Computed values

r²SCAN predicts that tetragonal ordered Hf0.4Zr0.4Ti0.2N (I4mm, no. 107) has a calculated band-gap energy of 0.00 eV. HSE predicts that an orthorhombic Y2Cu2Ga(110) slab (Cmmm, no. 65) (d_slab = 11.6 Å) has a calculated band-gap energy of 0.00 eV. HSE12s predicts that an orthorhombic FrNa2P(100) slab (Pmmn, no. 59) (d_slab = 5.0 Å) has a calculated band-gap energy of 0.53 eV. PBEsol+DMFT predicts that MnCo2In (Fm-3m) has a calculated band-gap energy of 0.00 eV. GGA-PBEsol predicts that the (11-20) surface of Na2LiCoH6 (P-3m1) (5.0 Å film) has a calculated band-gap energy of 1.92 eV. HSE03 predicts that a cubic MgZrRuRh(110) slab (F-43m, no. 216) (d_slab = 6.7 Å) has a calculated band-gap energy of 0.00 eV. HSE03 gives a rhombohedral NiGaO3(110) slab (R-3, no. 148) (d_slab = 8.0 Å) a calculated band-gap energy of 1.22 eV. LDA gives an orthorhombic Zr5FePt2(100) slab (Pbam, no. 55) (d_slab = 10.7 Å) a calculated band-gap energy of 0.00 eV. GGA-PBEsol gives a hexagonal V4AuAsN2(11-20) slab (P-6m2, no. 187) (d_slab = 4.5 Å) a calculated band-gap energy of 0.00 eV. TASK predicts that Ba4Si2Te5S3 (P1) has a calculated band-gap energy of 2.96 eV. LDA predicts that tetragonal RuNi4Al5 (P4/m, no. 83) has a calculated band-gap energy of 0.00 eV. WC gives a tetragonal CdSn4Se5(100) slab (I4/m, no. 87) (d_slab = 4.7 Å) a calculated band-gap energy of 0.00 eV. HSE gives orthorhombic Pb3CdTe4 (Cmmm, no. 65) (remark: doubtful: so small a gap may close between the k-points) a calculated band-gap energy of 0.05 eV. r²SCAN+rVV10 gives an orthorhombic Zr3Fe(100) slab (Cmcm, no. 63) (d_slab = 8.1 Å) a calculated band-gap energy of 0.00 eV. r²SCAN predicts that monoclinic BaBi2S6 (C2/m, no. 12) has a calculated band-gap energy of 0.38 eV. BEEF-vdW predicts that a rhombohedral Fe2Co3(10-11) slab (R-3m, no. 166) (d_slab = 4.2 Å) (remark: not the ground state) has a calculated band-gap energy of 0.00 eV. HSE predicts that monoclinic Ir2NiGe4 (C2/m, no. 12) has a calculated band-gap energy of 0.00 eV. HSE predicts that tetragonal ordered ZrCuSi0.5Ge0.5As (P-4m2, no. 115) has a calculated band-gap energy of 0.00 eV. r²SCAN+SOC gives a sheet of Zr4Se3Te5 (Pm) (2 layers) a calculated band-gap energy of 0.00 eV. HSE gives tetragonal Mn4FePtNi4 (P4/m, no. 83) a calculated band-gap energy of 0.00 eV. rVV10 predicts that a 2D slab of orthorhombic OsOCl2 (Immm, no. 71) (2 layers thick) has a calculated band-gap energy of 0.00 eV. GGA-PBEsol gives monoclinic MgCd2Se3 (C2/m, no. 12) a calculated band-gap energy of 0.00 eV. r²SCAN predicts that tetragonal V4FeS4 (I4/m, no. 87) has a calculated band-gap energy of 0.00 eV. HSE predicts that the (110) surface of Ca2Hf3O8 (C2/m) (16.4 Å film) (remark: doubtful: the run may have ended in a false, metastable or unconverged electronic or spin state) has a calculated band-gap energy of 5.36 eV.